crystal & space group & functional & valence spin splitting [meV] & valence spin splitting coefficient α [eV Å] & conduction spin splitting [meV] & conduction spin splitting coefficient α [eV Å] \\
\hline
copper aluminum hafnium sulfide (CuAlHfS$_4$) & No. 74 & r2SCAN + SOC & 0.00 & 0.00 & 0.00 & 0.00 \\